First-principles data

Pd-Bi compound Pd5Bi4 in C2/m, monoclinic | DFT-r2SCAN | elastic stiffness constant C44: 36.3 GPa | elastic stiffness constant C55: 31.0 GPa | elastic stiffness constant C66: 26.4 GPa | elastic stiffness constant C15: 1.9 GPa | elastic stiffness constant C25: 3.6 GPa | elastic stiffness constant C35: 4.4 GPa
Ti-Ta compound TiTa in P2_1/m, monoclinic | DFT-r2SCAN | elastic stiffness constant C11: 248 GPa | elastic stiffness constant C12: 110 GPa | elastic stiffness constant C13: 110 GPa | elastic stiffness constant C22: 211 GPa | elastic stiffness constant C23: 106 GPa | elastic stiffness constant C33: 212 GPa
AgGeF6 in P-1, triclinic | DFT-r2SCAN | elastic stiffness constant C44: 27.7 GPa | elastic stiffness constant C55: 31.1 GPa | elastic stiffness constant C66: 18.9 GPa | elastic stiffness constant C14: 14.2 GPa | elastic stiffness constant C15: -7.4 GPa | elastic stiffness constant C16: 2.3 GPa
yttrium chromium oxide Y2Cr2O7 in I4_1/a, tetragonal | r2SCAN+U | elastic stiffness constant C16: 6.6 GPa